Computed values

According to r2SCAN, GaFe2Y (Pmma, No. 51) has a 4d-projected local density of states at the Fermi level per eV per yttrium atom of 0.58, a 3d-projected local density of states at the Fermi level per eV per iron atom of 0.48, a 4s-projected local density of states at the Fermi level per eV per gallium atom of 0.034 and a 4p-projected local density of states at the Fermi level per eV per gallium atom of 0.32.
According to r2SCAN, Zn2Ru12P7 (P-6, No. 174) has a 4d-projected local density of states at the Fermi level per eV per ruthenium atom of 0.52, a 3d-projected local density of states at the Fermi level per eV per zinc atom of 0.004 and a 3p-projected local density of states at the Fermi level per eV per phosphorus atom of 0.061.